First-principles data

gas-phase reaction Al(OiPr)3 → Al(OiPr)2 + OiPr
functional: r²SCAN-D4//PBE0-D3(BJ)
remark: not checked against measurements
bond dissociation enthalpy at 298 K: 458.1 kJ mol⁻¹

gas-phase reaction InMe2(iPr) → InMe2 + iPr
functional: CCSD(T)//PBE0-D3(BJ)
remark: not checked against measurements
bond dissociation enthalpy at 298 K: 230.1 kJ mol⁻¹

the gas-phase reaction HfCp2Cl2 → HfCp2Cl + Cl
functional: PBE0-D3(BJ)
remark: not checked against measurements
bond dissociation enthalpy at 298 K: 444.1 kJ mol⁻¹
ΔS_rxn at 298 K and 1 bar: 139 J/(mol K)

the gas-phase reaction TiH(NMe2)3 → TiH(NMe2)2 + NMe2
functional: ωB97M-V//PBE0-D3(BJ)
remark: not checked against measurements; unsure, as CCSD(T) disagrees
bond dissociation enthalpy at 298 K: 329.3 kJ mol⁻¹
ΔG (298 K, 1 bar): 269 kJ mol⁻¹
ΔG (500 K, 1 bar): 228 kJ mol⁻¹
ΔG (700 K, 1 bar): 188 kJ mol⁻¹